Calculated properties

| Formula | Case | Method | Remark | Result |
|---|---|---|---|---|
| the aqueous equilibrium [Zr(OH)4(H2O)2] + C6H13NO4 ⇌ [Zr(C6H10NO4)(OH)(H2O)2] + 3 H2O | ligand, in any protonation state: bicinate | r2SCAN-D4/SMD//B3LYP-D4 with 12 explicit outer waters | not checked against measurements, and ωB97M-V/SMD's mean absolute error on binding constants is 2.5 log units | log Keq at 25 °C 7.8 |
| uptake of one C2H5NO2 molecule by [WO(OH)3(H2O)2](aq) to produce [WO(C2H4NO2)(OH)2(H2O)](aq) with loss of 2 H2O | ligand, in any protonation state: glycinate | PBE0-D3(BJ)/SMD//B3LYP-D4 with no outer waters | not checked against measurements, and ωB97M-V/SMD's mean absolute error on binding constants is 9.3 log units | log Keq at 25 °C 6.4 |
| the aqueous equilibrium [TaO(C2H4NO2)(OH)3]⁻ + C2H5NO2 ⇌ [TaO(C2H4NO2)2(OH)2]⁻ + H2O | ligand, in any protonation state: glycinate | DLPNO-CCSD(T)/CBS//B3LYP-D4 plus ωB97M-V/SMD solvation with no outer waters | not checked against measurements, and ωB97M-V/SMD's mean absolute error on binding constants is 9.3 log units | log Keq at 25 °C -0.2 |
| the aqueous equilibrium [Hf(OH)6]²⁻ + C2H6O2 ⇌ [Hf(C2H5O2)(OH)5]²⁻ + H2O | ligand, in any protonation state: ethylene glycol | PBE0-D3(BJ)/SMD//B3LYP-D4 with 12 explicit outer waters | not checked against measurements, and ωB97M-V/SMD's mean absolute error on binding constants is 2.5 log units; a structure keeps a stray imaginary mode | log Keq at 25 °C 1.6 |
| [Sn(OH)6]²⁻(aq) + C6H8O7(aq) ⇌ [Sn(C6H5O7)(OH)3]²⁻(aq) + 3 H2O | ligand, in any protonation state: citrate | LC-ωPBE-D3(BJ)/SMD//B3LYP-D4 with no outer waters | not checked against measurements, and ωB97M-V/SMD's mean absolute error on binding constants is 9.3 log units | log Keq at 25 °C 27.8 |
| reaction [Ti(PO4)(OH)3(H2O)]²⁻ + H3PO4 ⇌ [Ti(HPO4)2(OH)2(H2O)]²⁻ + H2O in aqueous solution | ligand, in any protonation state: phosphate | PBE0-D3(BJ)/SMD//B3LYP-D4 with 12 explicit outer waters | not checked against measurements, and ωB97M-V/SMD's mean absolute error on binding constants is 2.5 log units | log Keq at 25 °C 5.3 |
| aqueous equilibrium [MoO3(HPO4)]²⁻ + H3PO4 + H2O ⇌ [MoO2(HPO4)(H2PO4)(OH)(H2O)]²⁻ | ligand, in any protonation state: phosphate | PBE0-D3(BJ)/SMD//B3LYP-D4 with 12 explicit outer waters | not checked against measurements, and ωB97M-V/SMD's mean absolute error on binding constants is 2.5 log units | log Keq at 25 °C -3.2 |
| substitution step from [Pt(OH)4(H2O)2] + C6H5N3 to [Pt(C6H5N3)(OH)4(H2O)] + H2O in water | ligand, in any protonation state: benzotriazole | ωB97M-V/SMD//B3LYP-D4 with no outer waters | not checked against measurements, and ωB97M-V/SMD's mean absolute error on binding constants is 9.3 log units | log Keq at 25 °C 6.7; standard Gibbs free energy change for the reaction at 25 °C -38.1 kJ/mol |
| substitution step from [TaO(OH)3(H2O)2] + C5H9NO4 to [Ta(C5H8NO4)(OH)4(H2O)] + H2O in water | ligand, in any protonation state: L-glutamate | PBE0-D3(BJ)/SMD//B3LYP-D4 with no outer waters | not checked against measurements, and ωB97M-V/SMD's mean absolute error on binding constants is 9.3 log units | log Keq at 25 °C 3.6 |
| [MoO(OH)3(H2O)](aq) + H3PO4 ⇌ [MoO(H2PO4)(OH)2(H2O)2](aq) | ligand, in any protonation state: phosphate | LC-ωPBE-D3(BJ)/SMD//B3LYP-D4 with no outer waters | not checked against measurements, and ωB97M-V/SMD's mean absolute error on binding constants is 9.3 log units | log Keq at 25 °C 5.5 |
| substitution step from [RuO(OH)4] + C3H4O4 to [RuO2(C3H3O4)(OH)(H2O)] + H2O in water | ligand, in any protonation state: malonate | r2SCAN-D4/SMD//B3LYP-D4 with 12 explicit outer waters | not checked against measurements, and ωB97M-V/SMD's mean absolute error on binding constants is 2.5 log units; a structure keeps a stray imaginary mode | log Keq at 25 °C 3.1 |